DFT results

We ran DFT-PBEsol on a (110) film of HfTiMoNi (about 9 Å thick, with Fe for the outermost Ni) and found that its mean density of states in a window of roughly ±0.2 eV centred on EF is 1.151 states/eV per atom, its DOS spin polarization near EF is -22.60 % and its maximum spin magnetic moment on a single atom is 1.515 μB.
When Se incorporated on the S sublattice (SeS) (site 2 of 3) in a sheet of W2S3Te (8.33% Se doping) is calculated with r2SCAN+rVV10 (remark: doubtful), the valence band maximum below the vacuum level is 6.03 eV.
When NbPdGe (space group No. 189) is calculated with DFT-PBEsol, the mean density of states in a window of roughly ±0.4 eV centred on EF is 0.713 states/eV per atom.
We ran DFT-r2SCAN on Al incorporated on the B sublattice (AlB) in Sr2Pt6BSb (space group No. 166) (1 in every 4 substituted) and found that its mean density of states in a window of roughly ±0.4 eV centred on EF is 0.410 states/eV per atom.
We ran PET-OMat-S (machine-learned potential) on HfZrCo2Ni2Zn2 (space group No. 115) and found that its average volume per atom is 13.9 Å3/atom.
When the (100) surface plane of CaRuCuSi2 (space group No. 119) (11.9-Å-thick slab) is calculated with DFT-PBEsol, the WF is 4.03 eV.
We ran HSE06+D3(BJ) on TiSnS4 (space group P-3m1) and found that its calculated largest energy gap near the Fermi level is 0.924 eV and its calculated energy gap between occupied and unoccupied states is 0.924 eV.
When HfTi2Te5Se (space group No. 9) is calculated with r2SCAN+D3(BJ), the ρ_calc is 6.648 g/cm³, the ⟨dNN⟩ is 2.689 Å, the unit cell dimension a is 6.603 Å, the cell parameter along the b axis is 11.41 Å, the c-axis length is 13.15 Å and the β angle of the conventional unit cell is 90.27 °.